First-principles data

Br-for-OH exchanged (6.9 nm⁻²) reconstructed amorphous InGaZnO4 with OH, recoil ejection of ZnBr from the surface, kick along the outward normal to the group ZnBr as a whole with ligands that it shared with its neighbours, which has 2 Zn-O, 1 Zn-Br, 1 Br-In and 1 Br-Zn bonds to the surface and whose Zn lies 1.66 Å below the highest atom, 1.16 nm² cell at 0 K, one trajectory after a recoil of 4.775 eV, the departing fragment being the kicked atoms with any ligands that hung on them, less any that have broken away by r2SCAN molecular dynamics (remark: may be off, as the trajectory didn't conserve energy well; a learned potential made the glass) -> decelerating force on the departing fragment at 23.04 fs 2.34 eV/Å, decelerating force on the departing fragment at 44.04 fs 2.09 eV/Å, decelerating force on the departing fragment at 74.04 fs 1.11 eV/Å, decelerating force on the departing fragment at 104.04 fs 0.76 eV/Å, decelerating force on the departing fragment at 140.04 fs 0.15 eV/Å, decelerating force on the departing fragment at 179.04 fs 0.46 eV/Å
Cu(100), with half a layer of Cl in fourfold hollows (c(2×2)), recoil ejection of Cu from the surface, kick along the outward normal to the Cu atom, which has 8 Cu-Cu and 2 Cu-Cl bonds to the surface and lies 1.66 Å below the highest atom, 1.01 nm² cell at 0 K, one trajectory after a recoil of 6.634 eV, the departing fragment being the kicked atoms with any ligands that hung on them, less any that have broken away by r2SCAN molecular dynamics -> decelerating force on the departing fragment at 102.3 fs 1.75 eV/Å, decelerating force on the departing fragment at 126.29 fs 1.73 eV/Å, decelerating force on the departing fragment at 155.21 fs -2.44 eV/Å, decelerating force on the departing fragment at 181.21 fs 2.26 eV/Å